At the DFT (r2SCAN) level, Al8SbAs7 [F-43m, #216] shows a mean longitudinal optical phonon energy of 48 meV. At the DFT (r2SCAN) level, Ti2Ni2GaBi [I-42d, #122] shows a mean longitudinal optical phonon energy of 35 meV. At the DFT (r2SCAN) level, lanthanum copper oxytelluride (LaCuOTe) [P4/nmm, #129] shows a mean longitudinal optical phonon energy of 35 meV. According to DFT (r2SCAN), Ti3O3N2 [Cm, #8] has a mean longitudinal optical phonon energy of 90 meV. At the r2SCAN+rVV10 and r2SCAN level, rhenium ditelluride (ReTe2) [P-1, #2] shows a mean longitudinal optical phonon energy of 22 meV. According to r2SCAN+rVV10 and r2SCAN, hexagonal indium zinc sulfide [P-3m1, #164] has a mean longitudinal optical phonon energy of 32 meV. At the r2SCAN+rVV10 and r2SCAN level, bismuth diselenide (BiSe2) [C2/m, #12] shows a mean longitudinal optical phonon energy of 16 meV. According to r2SCAN+rVV10 and r2SCAN, Mg4Te3Se [P-4m2] has a mean longitudinal optical phonon energy of 38 meV. According to DFT (r2SCAN), cooperite (platinous sulfide) has a mean longitudinal optical phonon energy of 16 meV. According to DFT (r2SCAN), CdZn7Se8 [F-43m] has a mean longitudinal optical phonon energy of 30 meV. At the DFT (r2SCAN) level, BaZrO3 [R-3c] shows a mean longitudinal optical phonon energy of 69 meV. At the DFT (r2SCAN) level, Zn4B6O12Se [I-43m, #217] shows a mean longitudinal optical phonon energy of 81 meV. At the DFT (r2SCAN) level, GaAl3N4 [Cm, #8] shows a mean longitudinal optical phonon energy of 107 meV. At the r2SCAN+rVV10 and r2SCAN level, Mg5Te4S [P3m1] shows a mean longitudinal optical phonon energy of 37 meV. At the r2SCAN+rVV10 and r2SCAN level, yellow-phase RbSnI3 [Pnma] shows a mean longitudinal optical phonon energy of 14 meV. According to DFT (r2SCAN), BaAl4As2O12 [I4/m, #87] has a mean longitudinal optical phonon energy of 72 meV.